{"formula": "diamond cubic Si", "sg": "Fd-3m", "case": "interstitial Y, charge +2, spin 1/2, about C3v symmetry, nucleus: Si with 4 Si at 2.35 to 2.36 Å, 4.55 Å from the atom with the most spin, mean of 3 alike", "xc": "PBEsol on HSE06 geometries", "remark": "the isotropic part lacks core polarization", "²⁹Si Fermi contact term [MHz]": -24.4, "A_dip(²⁹Si) (A∥ = A_iso + 2A_dip) [MHz]": -0.26}
{"formula": "α-quartz SiO2", "sg": "P3221", "case": "Ge on Si's site next to a vacancy of O, charge -1, spin 1/2, about C1 symmetry, nucleus: Si with 4 O at 1.57 to 1.63 Å, 3.27 Å from the atom with the most spin", "xc": "r2SCAN on HSE06 geometries", "remark": "a lower, rearranged state exists; the isotropic part lacks core polarization", "²⁹Si Fermi contact term [MHz]": -33.5, "A_dip(²⁹Si) (A∥ = A_iso + 2A_dip) [MHz]": -2.53}
{"formula": "4H-silicon carbide", "case": "B at an interstitial site (Bᵢ), 4H polytype, charge 0, spin 1/2, about Cs symmetry, nucleus: Si with 3 C at 1.86 to 1.89 Å and 1 B at 1.90 Å, 2.57 Å from the atom with the most spin", "xc": "DD-PBE0 on HSE06 geometries", "remark": "this charge is never the stable one; the isotropic part lacks core polarization", "²⁹Si Fermi contact term [MHz]": -146, "A_dip(²⁹Si) (A∥ = A_iso + 2A_dip) [MHz]": -12.5}
{"formula": "beta-silicon nitride", "case": "H at an interstitial site paired with a Si antisite on the N site (Hᵢ–Si_{N}), charge -1, spin 1/2, on the N site with 3 Si at a mean 1.74 Å, about C1 symmetry, nucleus: Si with 3 N at 1.71 to 1.79 Å and 1 Si at 2.14 Å, 2.14 Å from the atom with the most spin", "xc": "PBEsol on HSE06 geometries", "remark": "this charge is never the stable one; the isotropic part lacks core polarization", "²⁹Si Fermi contact term [MHz]": 13.2, "A_dip(²⁹Si) (A∥ = A_iso + 2A_dip) [MHz]": -2.38}
{"formula": "disilicon dinitride oxide", "sg": "Cmc2₁, no. 36", "case": "vacant N site (Va_{N}), charge 0, spin 1/2, about C1 symmetry, nucleus: Si with 1 O at 1.65 Å and 2 N at 1.77 Å, 2.77 Å from the atom with the most spin", "xc": "r2SCAN on HSE06 geometries", "remark": "a lower, rearranged state exists; the state is in doubt; the isotropic part lacks core polarization", "²⁹Si Fermi contact term [MHz]": 50.3, "A_dip(²⁹Si) (A∥ = A_iso + 2A_dip) [MHz]": -8.81}